DFT results

According to HSE06, Be on C's site next to Si on C's site in C (space group Fd-3m) (charge -1, spin 1/2, about C3v symmetry, nucleus: Be with 3 C at 1.61 Å and 1 Si at 1.86 Å, part of the defect, 1.86 Å from the atom with the most spin) has a smallest-magnitude principal ⁹Be hyperfine value of -12.8 MHz, a principal ⁹Be hyperfine coupling of middle magnitude of -12.8 MHz and a largest-magnitude principal ⁹Be hyperfine value of -29.3 MHz.